{"compound": "SnGeSi2O8", "space_group": "P1", "method": "GGA-PBEsol", "energy of mixing from GeSiO4 and SnSiO4 in the C2 structure [meV/atom]": -5.327}